Computed values

Ti3Re23Si3 (space group R3m)
functional: r2SCAN meta-GGA
theoretical density: 17.36 g/cm3
crystal binding energy relative to isolated atoms: 7.09 eV atom⁻¹
DOS at the Fermi level: 0.713 per eV per atom

Sc3HfN (space group P6_3/mmc)
functional: r2SCAN meta-GGA
site magnetic moment (max.): 0.38 μ_B
μ_0M_s: 0.00 T
magnitude of the spin polarization at the Fermi level: 0.00 %
energy gain of the FM state over the most stable alternative spin configuration: -8 meV per magnetic atom